Computed values

compound	space group	case	functional	remark	result
cubic gallium antimonide	F$\bar{4}$3m	(111) intrinsic stacking fault, under 2% tensile biaxial strain in the plane, repeated every 49 Å	TASK on r2SCAN geometries	not checked against measurements; a shift away from the gap comes only from the repetition	theoretical band gap reduction -0.007 eV; valence band edge shift with respect to the perfect crystal -0.002 eV; conduction band minimum relative to that of the pristine bulk 0.005 eV
an isolated pair of neutral Ti and Cu atoms	-	lowest electronic state found, head-on collision, by centre-of-mass energy	scalar-relativistic MP2	not checked against measurements	distance of closest approach r$_{0}$ at E = 100 eV 0.932 Å; distance of closest approach r$_{0}$ at E = 300 eV 0.712 Å; distance of closest approach r$_{0}$ at E = 1000 eV 0.516 Å; distance of closest approach r$_{0}$ at E = 3000 eV 0.3542 Å
wurtzite aluminum nitride	-	Si-Si pair (Si$_\text{Al}$–Si$_\text{Al}$), in its lowest form at each charge	r2SCAN meta-GGA	the pair may not be bound; not checked against measurements	lowest of the three principal elastic dipole components, charge +2, Fermi level pinned to the VBM (positive = lattice dilation) -15.0 eV; intermediate principal value of the elastic dipole tensor (positive = expansive) for charge state +2, Fermi level at the VBM -14.8 eV; largest principal elastic dipole component, q = +2, Fermi level referenced to and set at the VBM (positive sign for lattice dilation) 4.5 eV
cubic Mo$_{3}$Al	Pm$\bar{3}$n	bound Cl–vacancy pair, with the vacancy on the Al site,, Cl next to 11 Mo, including the vacancy's formation, Cl taken from HCl with release of H2, removed Al referred to the pure element	r2SCAN meta-GGA	not checked against measurements	energy of solution ΔE$_{sol}$ (ZPE not included) 5.55 eV; ZPE-corrected solution energy 5.53 eV
cyclo[C(CH3)(SiI2)CHCHCHCH] adsorbed on Sc/Si-terminated ScSi(010) (axes c < a < b)	-	-	r2SCAN+rVV10//rev-vdW-DF2	the same calculation in rev-vdW-DF2 missed its lab check; a pose with a barely broken bond is lower; some starts fell apart, so it may be short-lived	formation energy with CH$_{4}$(g), SiH$_{4}$(g), HI(g) and H$_{2}$(g) as reference species 3.84 eV
diamond-cubic Ge	Fd-3m	interstitial Cu, charge +1, no free-carrier scattering	r2SCAN + T-matrix and Boltzmann transport	this method missed its lab check on dopants that give free carriers; rough, as an atom is too loosely held to be harmonic	defect concentration for a 10% reduction in lattice thermal conductivity at 300 K 2.2e+19 cm⁻³; defect concentration for a 50% reduction in lattice thermal conductivity at 300 K 3.9e+20 cm⁻³
Cu adatom on CuAl(20$\bar{1}$) (C2/m, Al/Cu-terminated)	-	ideal cut, cell with β = 125°	RPBE	the same calculation in r2SCAN missed its lab check on pure metals' adatoms; a lower path may exist; a lower form of the defect may exist; another, rearranged cut of this plane is lower; this ideal face wouldn't be stable in equilibrium	hopping barrier across [0$\bar{1}$0] 1.27 eV
La dissolved interstitially in a-SiCN:H with 39% H	-	charge 0, mean over cells' lowest sites	r2SCAN meta-GGA	this method missed its lab check; the glass is a bond-switching model	nearest-neighbor distance of La 2.32 Å
SiF(CH$_{3}$)$_{3}$_ads on ruthenium (0001)	-	-	r2SCAN+rVV10//rev-vdW-DF2	the same calculation in rev-vdW-DF2 missed its lab check on binding energies	harmonic Gibbs free energy of adsorption at 10 Pa and 200 °C 0.50 eV; harmonic Gibbs free energy of adsorption at 10 Pa and 300 °C 0.73 eV; harmonic Gibbs free energy of adsorption at 10 Pa and 400 °C 0.95 eV
initial complex formed between ZrCl$_{4}$ and CH$_{3}$OH in the gas phase before protolytic cleavage to Zr(CH$_{3}$O)Cl$_{3}$ and HCl	-	singlet	ωB97X-D3(BJ)	-	d(Zr–Cl) for the bond broken by the reaction 2.36 Å; Mayer bond index of the Zr-Cl bond that the reaction cleaves 0.98; d(H–O) for the bond broken by the reaction 0.97 Å; Mayer bond index of the H-O bond that the reaction cleaves 0.94; Zr–O distance (bond formed in the reaction) 2.32 Å; Mayer bond order (MBO) of the Zr–O bond created during the reaction 0.29
layer of adsorbed (CH$_{3}$)$_{3}$CN on silicon-terminated Mo$_{3}$Si (110)	-	2.03 nm² cell	r2SCAN+rVV10//rev-vdW-DF2	not checked against measurements; a forced packing, past saturation; lies above a mixture of thinner and denser layers in rev-vdW-DF2	integral formation energy per adsorbate at 4.4 nm⁻² coverage, vs. CH$_{4}$(g), NH$_{3}$(g) and H$_{2}$(g) 3.36 eV
Ti(NH$_{2}$)Br* → Ti(NH)Br* + H* on N/Ti-terminated TiN(100)	-	-	rev-vdW-DF2	the barrier may be too low, as DFT didn't follow the whole path	TS N···H distance (bond cleavage) 1.42 Å; imaginary frequency of the transition state (magnitude, rigid slab) 1225 cm⁻¹; Bader charge on the adsorbate in the transition state (net) -0.24 e; ZPE(TS) − ZPE(reactant state) -0.15 eV
C$_{2}$H$_{5}$* → CH$_{3}$CH* + H* on Mo(110)	-	-	harmonic transition-state theory on optB88-vdW//rev-vdW-DF2	the same calculation in rev-vdW-DF2 missed its lab check on barriers	decadic logarithm of the forward rate coefficient in s⁻¹ at 200 °C 8.0; decadic logarithm of the forward rate coefficient in s⁻¹ at 300 °C 8.9; decadic logarithm of the forward rate coefficient in s⁻¹ at 400 °C 9.6; log10 k$_{b}$ (s⁻¹ per site, unit coverages) at 300 °C 5.0
interstitial H in amorphous Ga-Zn oxide (Ga:Zn = 1:1)	-	162-atom sample no. 1, Fermi level at the conduction band minimum, against ½H2	HISS	a learned potential made the glass; the activation energy is too high, to judge by measurements	sum of the lowest formation energy and the long-range migration barrier, charge +1 1.36 eV
tetragonal ZrO$_{2}$:Te (P42/nmc, Te at 12.5% of cations)	-	stress-free, one quasi-random Zr28Te4O64 cell	DFT-LDA	not checked against measurements; the tetragonal cell is distorted, and is tetragonal only on average; the atoms moved further after the cell was relaxed, which leaves some stress	smallest of the three pseudocubic lattice parameters 5.069 Å; pseudocubic lattice parameter b$_{pc}$, with a$_{pc}$ ≤ b$_{pc}$ ≤ c$_{pc}$ 5.076 Å; largest of the three pseudocubic cell lengths 5.142 Å
gas-phase BH$_{3}$⁺ production via e⁻ + BH$_{3}$(PH$_{3}$) → BH$_{3}$⁺ + PH$_{3}$ + 2e⁻	-	-	ωB97M-V//ωB97X-D3(BJ)	not checked against measurements	thermochemical reaction threshold ΔE(0 K) 12.77 eV
gaseous MoHF4	-	name: tetrafluorohydridomolybdenum	ωB97M-V//ωB97X-D3(BJ)	spin-contaminated; lacks the spin-orbit correction	cation relaxation energy (E$_{rearranged}$ − E$_{neutral}$ geometry) -1.21 eV
PtCu3	Pm-3m	-	r2SCAN + Boltzmann transport with electron-phonon scattering	this method missed its lab check on Hall coefficients for a constant mean free path	ordinary low-field Hall coefficient R$_{H}$ at 295 K (negative for electrons) -0.208 ×10⁻¹⁰ m³/C; 295 K carrier Hall mobility (phonon scattering only) 6.6 cm2/V·s
adsorbate-free monoclinic ZrO$_{2}$($\bar{1}$11)	-	reaction MoO2Cl2 → MoO2Cl* + Cl* (dissociative adsorption), 1.33 nm² cell	rev-vdW-DF2//r2SCAN+rVV10	not checked against measurements	adsorption energy prior to reaction, negative for binding -2.47 eV; energy of reaction, from isolated reactants to product -2.50 eV; energy of the product at the best site found, relative to the separated reactants -2.67 eV
cubic IrAl	Pm$\bar{3}$m	isolated [110] nanowire with a diameter of 0.57 nm, made, 8 atoms per repeat, as Al4Ir4, 300 K, current along the wire	PBEsol + non-self-consistent spin-orbit coupling on rescaled r2SCAN geometries	not checked against measurements; gapped, so only thermal carriers conduct and the value is very unsure	G$_{ball}$ 0.583 G₀; Sharvin conductance per unit cross section G$_{Sh}$/A 0.179 ×10¹⁵ S/m²; specific ballistic conductance (G/A) divided by its bulk value 0.583; fraction of bulk conductivity at the same constant scattering time 0.235
gas-phase dissociative ionization e⁻ + MeCHO → CH2CHO + H⁺ + 2 e⁻	-	parent molecule: acetaldehyde	B2GP-PLYP-D3(BJ)//ωB97X-D3(BJ)	this method's mean absolute error is over its lab check's limit	thermochemical reaction threshold ΔE(0 K) 17.59 eV
an As vacancy near the interface of Al2O3 on cation-terminated In0.5Ga0.5As(001)	-	7.9 Å into the In0.5Ga0.5As from interface 2, the lower cation-terminated (001) face of In0.5Ga0.5As against Al2O3, at a site bonded to 2 Ga + 2 In, Fermi level at the VBM of In0.5Ga0.5As, against grey As	HISS	one site in one model; not checked against measurements	formation energy, charge state +3 2.72 eV; formation energy, charge state +2 2.85 eV; formation energy, charge state +1 2.43 eV; formation energy, charge state 0 3.42 eV; formation energy, charge state -1 4.32 eV
amorphous Si$_{3}$N$_{4}$ surface with 4.3 NH$_{2}$ nm⁻² and 4.3 NH nm⁻²	-	reaction [C5HF6O2]* + Ru(EtCp)2 → EtCp* + [C5HF6O2]Ru(EtCp) (Ru(EtCp)2 = bis(ethylcyclopentadienyl)ruthenium) at a full inhibitor layer of hexafluoroacetylacetone (enol) (bound by Hhfac + NH2* → C5HO2F6* + NH3; 1.7 per nm²), less one molecule per cell,, 1.16 nm² cell, gas at 10 Pa	transition-state theory on rev-vdW-DF2//r2SCAN+rVV10	not checked against measurements; from a constrained structure, not a true saddle; its edge-sharing tetrahedra may be unusually reactive; one patch of a glass that a learned potential made; the final products' energy is unknown; the slab has a lower form; with estimated vibrations	log10 of the net rate per site in s⁻¹ at 150 °C, ignoring competing reactions -55.9; log10 of the net rate per site in s⁻¹ at 250 °C, ignoring competing reactions -45.5; log10 of the net rate per site in s⁻¹ at 350 °C, ignoring competing reactions -38.4
gaseous [Mo(OEt)5]2	-	-	ωB97M-V//PBE0-D3(BJ)	a ground state's spin is unsure	energy of the BS singlet above the triplet 0.1 kJ mol⁻¹